Calculations on Te4TiZr in P2/m (r2SCAN structure, axes b < c < a) with LAK (remark: without dispersion, so weakly bound layers or chains may lie too far apart) yield a constant-mean-free-path ρλ (harmonic mean over the three principal axes) of 59.5 ×10⁻¹⁶ Ω m².
Calculations on BaHg2Tl2 in P4_2/mnm (r2SCAN structure) with DFT-PBEsol yield an a-axis ρ₀λ figure of merit in the constant-mean-free-path approximation of 37.5 ×10⁻¹⁶ Ω m², a (ρ₀λ)_c, constant mean free path of 22.6 ×10⁻¹⁶ Ω m² and a constant-mean-free-path ρλ (harmonic mean over the three principal axes) of 30.7 ×10⁻¹⁶ Ω m².
Calculations on orthorhombic IrSi (r2SCAN structure, axes b < a < c) with DFT-r2SCAN (remark: the lattice has imaginary phonons at 295 K in one or more functionals) yield an a-axis ρ₀λ figure of merit in the constant-mean-free-path approximation of 66.6 ×10⁻¹⁶ Ω m², a b-axis ρ₀λ figure of merit in the constant-mean-free-path approximation of 8.17 ×10⁻¹⁶ Ω m², a (ρ₀λ)_c, constant mean free path of 25.0 ×10⁻¹⁶ Ω m² and a constant-mean-free-path ρλ (harmonic mean over the three principal axes) of 16.9 ×10⁻¹⁶ Ω m².
With DFT-HSE06, we obtain for Pt5SbSi in P4/mmm (r2SCAN structure) an a-axis ρ₀λ figure of merit in the constant-mean-free-path approximation of 21.1 ×10⁻¹⁶ Ω m², a (ρ₀λ)_c, constant mean free path of 11.8 ×10⁻¹⁶ Ω m² and a constant-mean-free-path ρλ (harmonic mean over the three principal axes) of 16.7 ×10⁻¹⁶ Ω m².
Calculations on La2Ni5B4 in C2/m (r2SCAN structure, axes b < c < a) with LAK yield a constant-mean-free-path ρλ (harmonic mean over the three principal axes) of 21.1 ×10⁻¹⁶ Ω m².
With r²SCAN + spin-orbit coupling, we obtain for GePdSc in P-62m (r2SCAN structure) an a-axis ρ₀λ figure of merit in the constant-mean-free-path approximation of 18.9 ×10⁻¹⁶ Ω m², a (ρ₀λ)_c, constant mean free path of 10.4 ×10⁻¹⁶ Ω m² and a constant-mean-free-path ρλ (harmonic mean over the three principal axes) of 14.8 ×10⁻¹⁶ Ω m².
With DFT-r2SCAN, we obtain for Pd4Zr3 in R-3 (r2SCAN structure) an a-axis ρ₀λ figure of merit in the constant-mean-free-path approximation of 26.7 ×10⁻¹⁶ Ω m², a (ρ₀λ)_c, constant mean free path of 15.0 ×10⁻¹⁶ Ω m² and a constant-mean-free-path ρλ (harmonic mean over the three principal axes) of 21.2 ×10⁻¹⁶ Ω m².
With r²SCAN + spin-orbit coupling, we obtain for Ge2Li7 in Cmmm (r2SCAN structure, axes c < a < b) an a-axis ρ₀λ figure of merit in the constant-mean-free-path approximation of 63.3 ×10⁻¹⁶ Ω m², a b-axis ρ₀λ figure of merit in the constant-mean-free-path approximation of 152 ×10⁻¹⁶ Ω m², a (ρ₀λ)_c, constant mean free path of 26.0 ×10⁻¹⁶ Ω m² and a constant-mean-free-path ρλ (harmonic mean over the three principal axes) of 49.3 ×10⁻¹⁶ Ω m².
Calculations on CaNi2Si in P6_3/mmc with DFT-HSE06 (remark: not checked against measurements) yield an a-axis ρ₀λ figure of merit in the constant-mean-free-path approximation of 7.78 ×10⁻¹⁶ Ω m², a (ρ₀λ)_c, constant mean free path of 30.3 ×10⁻¹⁶ Ω m² and a (ρ₀λ)_avg, average over transport directions, constant mean free path of 10.3 ×10⁻¹⁶ Ω m².
With DFT-r2SCAN, we obtain for GaLaPt in Pnma (r2SCAN structure, axes b < a < c) an a-axis ρ₀λ figure of merit in the constant-mean-free-path approximation of 23.4 ×10⁻¹⁶ Ω m², a b-axis ρ₀λ figure of merit in the constant-mean-free-path approximation of 19.8 ×10⁻¹⁶ Ω m², a (ρ₀λ)_c, constant mean free path of 26.8 ×10⁻¹⁶ Ω m² and a constant-mean-free-path ρλ (harmonic mean over the three principal axes) of 23.0 ×10⁻¹⁶ Ω m².
Calculations on CaGe2Pt in Immm (r2SCAN structure, axes a < b < c) with DFT-HSE06 yield an a-axis ρ₀λ figure of merit in the constant-mean-free-path approximation of 14.9 ×10⁻¹⁶ Ω m², a b-axis ρ₀λ figure of merit in the constant-mean-free-path approximation of 45.7 ×10⁻¹⁶ Ω m², a (ρ₀λ)_c, constant mean free path of 25.5 ×10⁻¹⁶ Ω m² and a constant-mean-free-path ρλ (harmonic mean over the three principal axes) of 23.4 ×10⁻¹⁶ Ω m².
Calculations on rocksalt NTi (r2SCAN structure) with DFT-r2SCAN yield a ρλ at constant λ of 6.01 ×10⁻¹⁶ Ω m².